Calculated properties

zinc blende aluminium phosphide, O dopant on a P site (OP) | DD-RSH-CAM (remark: this method missed its lab check on levels) | luminescence band width at 300 K for capture of a hole by the defect with charge 0 0.41 eV
La$_3$HfSb$_5$ (#193), r2SCAN-relaxed structure | r2SCAN+SOC (remark: without dispersion, so weakly bound layers or chains may lie too far apart) | ⟨v$_F$⟩ 7.04 ×10⁵ m/s
polar tetragonal (P4mm) BaTiO$_3$(001) slab between the (001) faces of two short-circuited platinum electrodes, 21 cation planes thick, ending in BaO, fcc Pt strained to fit the film, abrupt single-domain model | LDA on r2SCAN+rVV10 geometries (remark: the same calculation in r2SCAN+rVV10 missed its lab check; includes any change in the interface's bonding) | Φ$_n$(P away from electrode) − Φ$_n$(P toward electrode) -0.36 eV
melt-quenched amorphous InGaZnO$_4$ (quench rate 3 K/ps), O atom (bonded to 1 In, 1 Ga and 1 Zn; 3.04 Å from the defect) at interstitial H (charge -1; as H on metal; nearest metals In at 1.8 Å, Zn at 1.9 Å, Zn at 2.1 Å, Zn at 2.3 Å and In at 3.2 Å) | DFT (r2SCAN) (remark: such values missed their lab check; a learned potential made the glass; usually not the lowest form at this charge; includes a lasting rearrangement of the glass) | ¹⁷O quadrupole coupling C_Q (eQV_zz/h) 4.78 MHz | quadrupolar asymmetry 0.52
reaction Ru(dmbd)(CO)3* → Ru(CO)3* + dmbd* on Ru(0001), dmbd: 2,3-dimethylbutadiene | r2SCAN+rVV10//rev-vdW-DF2 (remark: this method puts whole depositions too far uphill; a ligand is bound by another atom than usual) | reaction energy E$_{rxn}$, non-interacting separate adsorbates -0.63 eV
RuAl(110) with 4.0 Br per nm² on its terrace, etch step *AlBr + *Br → AlBr2(g) (the Al is an adatom, and takes Br from the terrace), 1.00 nm² cell | r2SCAN+rVV10 (remark: not checked against measurements; r2SCAN+rVV10's magnetism here may be an artefact) | reaction energy to the adsorbed product in its most stable configuration found 0.45 eV
HF/OH:4H-SiC(0001), with each top-layer Si bonded to a single OH, molecularly adsorbed at 1.02 per nm² | r2SCAN+rVV10 (remark: an idealized termination) | net charge of the adsorbed species by Bader partitioning -0.04 e | vacuum level shift ΔE$_{vac}$ due to adsorption 0.44 eV
amorphous SiO$_2$ film surface with an areal OH density of 4.1/nm², Ge2H6 adsorbed, slab cell with a surface area of 1.45 nm² | r2SCAN+rVV10 (remark: one patch of a glass that a learned potential made; the slab has a lower form) | adsorption-induced dipole moment per cell, positive if its positive end points away from the surface 0.00 e Å | shift in the adsorption energy due to zero-point vibrations 0.02 eV | harmonic ΔS of adsorption at 250 °C and 1 bar -146 J/(mol K)
interstitial F in amorphous In-Ga-Zn oxide (In:Ga:Zn = 2:1:1), at a site where it rests at charge -1 as a fluoride ion, with F bonded to Ga at 2.03 Å, In at 2.31 Å, Zn at 2.32 Å, Fermi level at the conduction band minimum, against ½F2 | HSE06 (relaxed in HSE06) (remark: a learned potential made the glass; not checked against measurements; one site in one model) | charged-state formation energy (q = -1) -2.76 eV
gaseous ReOF2, name: difluorooxorhenium | PBE0-D3(BJ)//ωB97X-D3(BJ) (remark: not checked against measurements) | vertical ionization energy 9.62 eV | vertical EA 1.34 eV
pristine Rh(111) surface, reaction SiH3* → SiH2* + H* (further dissociation; following SiH4 → SiH3* + H*; the grafted Si is bonded to three Rh of the surface), lateral cell area of 0.99 nm² | transition-state theory on r2SCAN+rVV10 (remark: not checked against measurements; a higher saddle may lie on the way; a ligand had already left the adsorbed group, unlike in the equation; r2SCAN+rVV10's magnetism here may be an artefact; the starting fragment isn't quite the equation's) | log10(k/s⁻¹) at 100 °C 8.4 | log10(k/s⁻¹) at 200 °C 9.5 | log10(k/s⁻¹) at 300 °C 10.3 | log10(k/s⁻¹) at 400 °C 10.8
short-circuited TiB$_2$/wz-Al$_{0.75}$Sc$_{0.25}$N/TiB$_2$ heterostructure (B-terminated electrodes, all layers (0001)-oriented), t = 8 cation layers, ordered zigzag chains of minority cations, TiB$_2$ (AlB$_2$ type) strained to film, monodomain, abrupt interfaces | LDA on r2SCAN+rVV10 geometries (remark: not checked against measurements; the electrode is strained by up to 6.8%) | through-thickness electric field in the film (positive along P, negative against it) 6.8 MV/cm
bare W(110), reaction [C4H7O]* + Hf(NEtMe)4 → NEtMe* + [C4H7O]Hf(NEtMe)3* (Hf(NEtMe)4 = tetrakis(ethylmethylamido)hafnium) at a full inhibitor layer of butanal (bound by butanal → C4H7O* + ½ H2; 4.0 per nm²), 1.48 nm² cell | r2SCAN+rVV10 (remark: not checked against measurements; the top may be a constrained point on the way into the layer) | transition-state energy referenced to the reactants at infinite separation 3.15 eV
Er-doped monoclinic Hf$_{0.5}$Zr$_{0.5}$O$_2$ (P21/c) with Er on 6.25% of cation sites and charge-compensating vacancies on 1.56% of O sites, relaxed lattice parameters and positions (zero stress), one Hf$_{15}$Zr$_{15}$Er$_2$O$_{63}$ SQS, no configurational averaging | r2SCAN+rVV10 | crystallographic density 7.969 g/cm3 | effective IR-active phonon frequency 345 cm^-1
cyclo[C(CH$_2$CH$_3$)(SiI)CHCHCHCH]* -> cyclo[C(CH$_2$CH$_3$)(Si)CHCHCHCH]* + I* on Si-terminated NiSi$_2$(111) | RPBE//rev-vdW-DF2 (remark: not checked against measurements) | reaction energy E$_{rxn}$, non-interacting separate adsorbates -0.08 eV
N$_2$/Mo(321) | optB88-vdW//rev-vdW-DF2 (remark: the same calculation in rev-vdW-DF2 missed its lab check) | energy of adsorption (negative = exothermic) -1.79 eV | reaction energy of formation from gaseous NH$_3$ and gaseous H$_2$ -0.25 eV
the gas-phase ligand exchange SiCl4 + AlH(CH3)2 → SiHCl3 + Al(CH3)2Cl | transition-state theory with Eckart tunneling on ωB97M-V//ωB97X-D3(BJ) (remark: not checked against measurements; overstated, as the saddle lies below the reactants) | base-10 logarithm of the high-pressure-limit probability of reaction per collision at 100 °C -5.7 | base-10 logarithm of the high-pressure-limit probability of reaction per collision at 200 °C -5.6 | base-10 logarithm of the high-pressure-limit probability of reaction per collision at 300 °C -5.6 | base-10 logarithm of the high-pressure-limit probability of reaction per collision at 400 °C -5.6
clean 2×1 surface of pseudomorphic Si$_{0.5}$Ge$_{0.5}$(001) with the Si in-plane lattice parameter (in-plane strain −2.0%), reaction AsH3(g) → AsH2* + H* (dissociative adsorption) at the two atoms of one dimer (bare Ge and bare Ge), lateral cell area of 2.36 nm² | transition-state theory on HSE06-D3(BJ)//r2SCAN+rVV10 (remark: r2SCAN+rVV10 missed its lab check on barriers; one random arrangement of the alloy) | log10 of the reaction rate per free site in s⁻¹ from the gas at 1 Torr and 400 °C 3.0 | log10 of the reaction rate per free site in s⁻¹ from the gas at 1 Torr and 600 °C 2.9 | log10 of the reaction rate per free site in s⁻¹ from the gas at 1 Torr and 800 °C 2.9 | log10 of the reaction rate per free site in s⁻¹ from the gas at 1 Torr and 1000 °C 2.9 | base-10 logarithm of the rate constant (s⁻¹) at 400 °C, with the adsorbed state as the initial state 6.2 | base-10 logarithm of the rate constant (s⁻¹) at 600 °C, with the adsorbed state as the initial state 7.6
electron ionization of gaseous Pd(CO)$_3$ with neutral loss of Pd(CO)$_2$ to leave CO⁺ and 2 free electrons | PBE0-D3(BJ)//ωB97X-D3(BJ) (remark: not checked against measurements) | reaction threshold energy from thermochemistry at 0 K 14.77 eV
pristine TiN(100), hexafluoroacetylacetone (enol) adsorbed, slab cell with a surface area of 1.16 nm² | transition-state theory on optB88-vdW//r2SCAN+rVV10 (remark: not checked against measurements) | Arrhenius E$_a$ for molecular desorption at 250 °C 2.97 eV | log10 of the rate constant for non-dissociative desorption in s⁻¹ at 150 °C -16.1 | log10 of the rate constant for non-dissociative desorption in s⁻¹ at 250 °C -9.3 | log10 of the rate constant for non-dissociative desorption in s⁻¹ at 350 °C -4.7 | log10 of the rate constant for non-dissociative desorption in s⁻¹ at 450 °C -1.4
the gas-phase ligand exchange B(CH3)3 + AlH3 → BH(CH3)2 + AlH2(CH3) | ωB97M-V//ωB97X-D3(BJ) (remark: not checked against measurements; no saddle was found, and the real rate may be far lower) | log₁₀ of the upper-bound fraction of reactive collisions at 100 °C (infinite-pressure limit) -0.1 | log₁₀ of the upper-bound fraction of reactive collisions at 200 °C (infinite-pressure limit) -0.1
wurtzite AlN (P63mc), N on Al's site, net spin 2 μB at charge -2 and 1 μB at charge -3, in a metastable form at charge -3 | HSE06 + one-dimensional multiphonon theory (remark: such values missed their lab check badly, and real capture can be far faster) | σ$_n$ (direct multiphonon, 300 K, q = -2) 1.4e-18 cm² | σ$_n$ (direct multiphonon, 150 K, q = -2) 1e-19 cm² | σ$_n$ (direct multiphonon, 450 K, q = -2) 4.3e-18 cm² | direct multiphonon rate coefficient for electron capture at T = 300 K into the defect with initial charge q = -2 3e-11 cm³/s | apparent activation energy for thermally activated electron capture, from σ$_n$(T) near 300 K, capture at charge -2 0.08 eV
a C dangling bond (backed by three Si) near the interface of SiO2 on the polar faces of 4H-SiC, 0.9 Å into the 4H-SiC from interface 2, the C face, (000-1), of 4H-SiC against SiO2, Fermi level at the VBM of 4H-SiC, against H2 molecules | HISS (remark: one site in one model; not checked against measurements) | ΔE$_f$ (q = +1) from the H-terminated site 2.27 eV | ΔE$_f$ (q = 0) from the H-terminated site 2.18 eV | ΔE$_f$ (q = -1) from the H-terminated site 4.49 eV
marcasite-type copper diselenide, crystal structure from r2SCAN, cell edges c, a, b in order of increasing length | r2SCAN+SOC | Sharvin conductance per unit area through the (001) plane 0.518 ×10¹⁵ S/m² | Sharvin conductance per unit area through the (100) plane 0.596 ×10¹⁵ S/m² | Sharvin conductance per unit area through the (010) plane 0.447 ×10¹⁵ S/m² | Sharvin conductance per unit area through the (110) plane 0.576 ×10¹⁵ S/m² | Sharvin conductance per unit area through the (101) plane 0.548 ×10¹⁵ S/m² | Sharvin conductance per unit area through the (011) plane 0.524 ×10¹⁵ S/m²
bare Cu(111) surface, N atom (bonded to 2 C, and to Cu of the surface) of intact adsorbed pyridine, coverage 1.14 × 10¹⁴ cm⁻² | r2SCAN on r2SCAN+rVV10 geometries | Bader charge on N in the ground state -1.31 e | Q$_{Bader}$ of N (final state, incl. core-hole charge) -1.24 e | Bader electrons gained by the adsorbate upon core-hole creation (overestimates the charge transfer) 0.88
scandium-doped Hf$_{0.5}$Zr$_{0.5}$O$_2$ in the polar Pca2_1 phase, Sc on 6.25% of cation sites with compensating V_O on 1.56% of O sites, coherently strained (111) film, +1% biaxial, disorder represented by one Hf$_{15}$Zr$_{15}$Sc$_2$O$_{63}$ quasirandom cell, single ferroelectric domain, 1-axis long, 3-axis parallel to the fluorite-referenced polarization | DFT-PBEsol (remark: not checked against measurements) | stiffness matrix element C44 77 GPa | stiffness matrix element C55 73 GPa | stiffness matrix element C66 109 GPa
amorphous In-Ga-Zn oxide (In:Ga:Zn = 1:3:6), O atom (neighbours Ga at 1.82 Å (which has 4 O), Ga at 1.84 Å (4 O), Zn at 2.12 Å (4 O); 2.24 Å from the defect) at an O vacancy (charge +2; the missing O was bonded to 1 Ga and 3 Zn; nearest metals Zn at 1.9 Å, Zn at 2.4 Å, Ga at 2.8 Å, Zn at 3.0 Å and Zn at 3.1 Å) | LAK ΔSCF on r2SCAN geometries (remark: not checked against measurements; a learned potential made the glass; without the cell's charged background, about 0.2 eV higher per unit of positive charge) | O 1s BE shift vs. mean O BE of the defect-free film 0.53 eV
borophosphosilicate glass (Si$_{28}$B$_6$P$_4$O$_{75}$, B:P:Si = 3:2:14), reaction P=O + H2O → P(OH)-OH of one molecule with one P=O bond, at one 1.45 Å bond picked as typical, with the attacked P bonded to O at 1.45, O at 1.57, O at 1.57 and O at 1.58 Å, and the double bond's O to P at 1.45 Å, the 1st of 2 such | r2SCAN on r2SCAN+rVV10 geometries (remark: the same calculation in r2SCAN+rVV10 missed its lab check on reaction energies; the glass is a bond-switching model) | product-state energy with the free molecule plus empty glass as the zero of energy (negative = more stable) 0.15 eV
heavily silicon-doped germanium (Fd-3m, 3.12% of sites substituted, 1.4×10²¹ cm⁻³), neutral dopants arranged periodically, fixed undoped r2SCAN cell, without spin-orbit interaction, E$_c$ evaluated at L | HSE06 on r2SCAN geometries (remark: not checked against measurements) | no. of free carriers per dopant (host conduction or valence band) 0.00 | calculated lowest unoccupied minus highest occupied band energy in the doped supercell over the k-point set 0.733 eV
monoclinic (P21/c) HfO2 with C on 6.25% of the cation sites, stress-free, one quasi-random Hf30C2O64 cell | DFT-PBEsol (remark: not checked against measurements) | energy relative to the polar orthorhombic Pca2_1 phase -62.3 meV per formula unit
β-Si3N4(0001) with 6.0 F and 6.0 NH per nm², after adsorbing 4.0 HF per nm², 1.50 nm² cell | HSE06//r2SCAN+rVV10 (remark: a rebuilt layer, which a real surface needn't reach) | valence-band maximum (VBM) of the upper half-slab on the absolute vacuum scale -7.14 eV | lowest empty level of the top half of the slab, measured from vacuum -1.19 eV
the reaction CN* → C* + N* on Si-terminated C49-TiSi2(021) (axes a < c < b) | harmonic transition-state theory on optB88-vdW//rev-vdW-DF2 (remark: the same calculation in rev-vdW-DF2 missed its lab check on barriers) | log10 of the forward rate constant in s⁻¹ at 200 °C 6.9 | log10 of the forward rate constant in s⁻¹ at 300 °C 8.1 | log10 of the forward rate constant in s⁻¹ at 400 °C 8.9 | log10 k$_b$ (s⁻¹ per site, unit coverages) at 300 °C -5.0